Computed values

We ran r2SCAN+rVV10 on hexafluorobutadiene adsorbed on a free monolayer of WS2 (undissociated, 0.72 molecules/nm²) and found that its shortest nonbonded distance from C of the adsorbed species to S of the substrate surface is 3.45 Å.